Calculated properties

| Formula | System | Functional | Remark | Result |
|---|---|---|---|---|
| short-circuited Ru(0001)/ZrO$_2$(111)/Ru(0001) capacitor with a polar Pca2_1 film | 6 cation planes thick, hcp Ru strained to fit the film, abrupt single-domain model, polarization counted from cubic fluorite, polarized from bottom to top, with one O vacancy in the outermost layer at the bottom interface, one per 46 Å², neutral cell | LDA on r²SCAN+rVV10 geometries | not checked against measurements | uncorrected vacancy formation energy referenced to O$_2$ at 0 K 3.85 eV |
| MoH$_2$(ads) → MoH(ads) + H(ads) on the Mo(110) surface | - | harmonic transition-state theory on optB88-vdW//rev-vdW-DF2 | the same calculation in rev-vdW-DF2 missed its lab check on barriers | log10 of the rate constant of the forward reaction in s⁻¹ at 200 °C 10.6; log10 of the rate constant of the forward reaction in s⁻¹ at 300 °C 11.1; log10 of the rate constant of the forward reaction in s⁻¹ at 400 °C 11.5; log10 of the reverse rate coefficient in s⁻¹ per surface site at 300 °C, for unit coverages of the reacting species 11.5 |
| aqueous cleavage of the Si-N bond of SiH(NH2)2-NHSiH3 (a cluster model of hydrogen-rich nitride or polysilazane) by F⁻ | 3 additional explicit H₂O, etchant at 1 mol L⁻¹, associative reaction path | r²SCAN-D4/SMD//B3LYP-D4 | this method missed its lab check; ωB97M-V's Si-N barriers are far below those from measured etch rates | activation free energy at 25 °C (largest rise from the reactants or any earlier minimum) 61.3 kJ/mol; log₁₀(k$_{TST}$/s⁻¹) per bond (25 °C, [etchant] = 1 M) 2.1 |
| RuCp2 adsorbed on Al-terminated RuAl(100) precovered with 22.3 Ru per nm² | slab area 1.61 × 10⁻¹⁴ cm² per cell | rev-vdW-DF2 | this method missed its lab check on clean surfaces; it may split as it lands; the search may have missed a lower arrangement of the layer; it binds differently on the clean surface | ΔE$_{ads}$ relative to the clean surface (positive = weaker adsorption) -5.31 eV |